DFT results

| crystal | symmetry | system | method | depth of a free layer's highest filled level below the vacuum's [eV] | step in the vacuum level across a free layer [eV] | theoretical excess of a free layer's band gap over the crystal's [eV] | net moment of a free layer [μB per nm²] | exfoliation energy [meV/Å²] |
|---|---|---|---|---|---|---|---|---|
| K<sub>2</sub>Br | P6<sub>3</sub>/mmc, no. 194 | orbitals: Br K | r2SCAN+rVV10 | 2.96 | 0.00 | 0.00 | 0 | 30.2 |
| Cu<sub>3</sub>Ga<sub>7</sub>Al<sub>4</sub>(NH<sub>3</sub>)<sub>4</sub>Te<sub>2</sub>Se<sub>16</sub> | C2, no. 5 | - | rev-vdW-DF2 | 2.19 | 0.00 | -0.10 | 0 | 25.2 |